Calculated properties

At the LAK level, MgNi2 (space group Fd-3m) shows a density of states within about 0.2 eV of the Fermi energy of 0.935 states/eV per atom.
According to GGA-PBEsol, Ni2AgCu5 (space group Pmm2) (-1% uniaxial strain along [100]) has a density of states within about 0.2 eV of the Fermi energy of 0.505 states/eV per atom, an energy difference ΔE with respect to the unstrained lattice of 0.606 meV atom⁻¹ and a stress along the uniaxial loading direction (positive for tension) of -1.645 GPa.
At the r²SCAN level, Ta5C4N (space group R-3m) shows a density of states within about 0.2 eV of the Fermi energy of 0.294 states/eV per atom, a VRH shear modulus G of 207.2 GPa, a VRH Young's modulus of 515.1 GPa, a C11 of 614.9 GPa, a C12 of 172.7 GPa and a C13 of 219.8 GPa.
At the r2SCAN+SOC level, ScCr2Si2 (space group I4/mmm) (constrained to the SmCr2Si2 lattice) shows a density of states within about 0.2 eV of the Fermi energy of 0.808 states/eV per atom, a largest atomic spin magnetic moment of 1.472 μ_B and a largest absolute orbital contribution to an atom's magnetic moment of 0.005 μ_B.
According to r²SCAN, LuFe2O4 (space group R-3m) has a density of states within about 0.2 eV of the Fermi energy of 0.395 states/eV per atom, a spin polarization near E_F of -100 % and a largest atomic spin magnetic moment of 3.909 μ_B.
At the r²SCAN level, LiZnIn2 (space group R-3m) shows a density of states within about 0.2 eV of the Fermi energy of 0.356 states/eV per atom.
At the DFT-LDA level, NbMo2CrN2 (space group P4mm) (+3% isotropic strain within the (001) plane) shows a density of states within about 0.2 eV of the Fermi energy of 0.480 states/eV per atom, a spin polarization near E_F of 4.23 %, a largest atomic spin magnetic moment of 2.019 μ_B, a MAE (positive for easy axis) of 0.053 meV atom⁻¹, a MAE density (easy axis if positive) of 0.706 MJ/m³ and an orbital magnetic moment of the most magnetic element of -0.063 μ_B.
At the v2-sregTM level, Pt4CoAl5 (space group P4/mmm) shows a density of states within about 0.2 eV of the Fermi energy of 0.338 states/eV per atom, a spin polarization near E_F of 7.07 % and a largest atomic spin magnetic moment of 0.873 μ_B.
According to DFT-LDA, IrCuO4 (space group Cmmm) has a density of states within about 0.2 eV of the Fermi energy of 0.748 states/eV per atom, a spin polarization near E_F of 14.54 % and a largest atomic spin magnetic moment of 0.137 μ_B.
According to BEEF-vdW, LaCoIn6 (space group P4/mmm) has a density of states within about 0.2 eV of the Fermi energy of 0.481 states/eV per atom, a VRH shear modulus G of 25.78 GPa, a VRH Young's modulus of 66.33 GPa, a C11 of 83.53 GPa, a C12 of 40.41 GPa and a C13 of 36.69 GPa.
According to OFR2, WTiTe4 (space group Cmm2) has a density of states within about 0.2 eV of the Fermi energy of 0.595 states/eV per atom.
According to HSE03+SOC, BaCuSO (space group Pmmm) (+1.5% uniaxial strain along [001], other dimensions held) has a density of states within about 0.2 eV of the Fermi energy of 0.263 states/eV per atom, an average Fermi velocity of 5.908 10⁵ m/s, an energy difference ΔE with respect to the unstrained lattice of 1.307 meV atom⁻¹ and a stress along the uniaxial loading direction (positive for tension) of 1.365 GPa.
At the BEEF-vdW level, TaNbN (space group P4/nmm) shows a density of states within about 0.2 eV of the Fermi energy of 0.591 states/eV per atom, a VRH shear modulus G of 108.0 GPa, a VRH Young's modulus of 283.4 GPa, a C11 of 421.6 GPa, a C12 of 166.2 GPa and a C13 of 181.9 GPa.
According to HSE, Pd4Ag5 (space group Immm) (+1.5% isotropic strain within the (100) plane) has a density of states within about 0.2 eV of the Fermi energy of 0.237 states/eV per atom, an energy difference ΔE with respect to the unstrained lattice of 4.349 meV atom⁻¹ and an average in-plane stress (tensile positive) of 2.584 GPa.
At the HSE level, CuInSe2 (space group R-3m) shows a density of states within about 0.2 eV of the Fermi energy of 0.273 states/eV per atom and an average Fermi velocity of 3.858 10⁵ m/s.
According to GGA-PBEsol, Ba4AgP (space group P2/m) has a density of states within about 0.2 eV of the Fermi energy of 1.000 states/eV per atom.
According to r2SCAN+D3(BJ), TaTi2S2Se4 (space group Cm) (-1.5% isotropic strain within the (001) plane) has a density of states within about 0.2 eV of the Fermi energy of 0.398 states/eV per atom, an energy difference ΔE with respect to the unstrained lattice of 5.031 meV atom⁻¹ and an average in-plane stress (tensile positive) of -2.523 GPa.
At the WC level, MoW2C (space group Cmcm) shows a density of states within about 0.2 eV of the Fermi energy of 0.562 states/eV per atom.
According to GGA-PBEsol, Ba2AlP2 (space group Cmc21) (constrained to the Ba2InP2 lattice) (remark: doubtful) has a density of states within about 0.2 eV of the Fermi energy of 0.344 states/eV per atom.
At the r²SCAN level, PuS (space group Pm-3m) shows a density of states within about 0.2 eV of the Fermi energy of 0.717 states/eV per atom, an average Fermi velocity of 2.351 10⁵ m/s, a spin polarization near E_F of 93.09 % and a largest atomic spin magnetic moment of 5.678 μ_B.
At the HSE level, Hf2WAl2Ga (space group C2/m) shows a density of states within about 0.2 eV of the Fermi energy of 0.435 states/eV per atom.
At the GGA-PBEsol level, RuSn2 (space group I4/mcm) (uniaxial [100] strain of -1.6%) shows a density of states within about 0.2 eV of the Fermi energy of 0.619 states/eV per atom, an energy difference ΔE with respect to the unstrained lattice of 2.836 meV atom⁻¹ and a stress along the uniaxial loading direction (positive for tension) of -2.939 GPa.
At the OFR2 level, L12 Ni3Sn (+0.5% isotropic strain within the (001) plane) (remark: doubtful: the average over energy may be far from the value at the Fermi level itself, and can even change the other way) shows a density of states within about 0.2 eV of the Fermi energy of 0.688 states/eV per atom.
At the vdW-DF3-opt1 level, HfNi2Al5 (space group I4/mmm) (-4.5% biaxial strain in the (001) plane) shows a density of states within about 0.2 eV of the Fermi energy of 0.262 states/eV per atom, an energy difference ΔE with respect to the unstrained lattice of 50.32 meV atom⁻¹ and an average in-plane stress (tensile positive) of -13.34 GPa.
At the HSE level, Pt5PbP (space group P4/mmm) (-2.4% biaxial strain in the (110) plane) shows a density of states within about 0.2 eV of the Fermi energy of 0.309 states/eV per atom, an energy difference ΔE with respect to the unstrained lattice of 23.86 meV atom⁻¹ and an average in-plane stress (tensile positive) of -10.04 GPa.
According to GGA-PBEsol, V8CrMo (space group C2/m) has a density of states within about 0.2 eV of the Fermi energy of 1.363 states/eV per atom.
At the r2SCAN+D3(BJ) level, TaPt2S2Se4 (space group P3m1) (uniaxial [11-20] strain of +2%) shows a density of states within about 0.2 eV of the Fermi energy of 0.260 states/eV per atom, an energy difference ΔE with respect to the unstrained lattice of 3.303 meV atom⁻¹ and a stress along the uniaxial loading direction (positive for tension) of 2.491 GPa.
According to r²SCAN, Li2VF6 (space group P-31m) has a density of states within about 0.2 eV of the Fermi energy of 0.575 states/eV per atom, a spin polarization near E_F of 100 % and a largest atomic spin magnetic moment of 1.006 μ_B.
At the GGA-PBEsol level, AuCd2 (space group Immm) shows a density of states within about 0.2 eV of the Fermi energy of 0.290 states/eV per atom and an average Fermi velocity of 12.71 10⁵ m/s.
According to r2SCAN-L, CuGa2S4 (space group P-3m1) has a density of states within about 0.2 eV of the Fermi energy of 0.422 states/eV per atom.
At the WC level, Hf2CSe MAX phase (+1.6% isotropic strain within the (0001) plane) shows a density of states within about 0.2 eV of the Fermi energy of 0.181 states/eV per atom.
According to AM05, Li2BaCd2Ge2 (space group R-3m) (uniaxial [1-100] strain of +1%) has a density of states within about 0.2 eV of the Fermi energy of 0.253 states/eV per atom.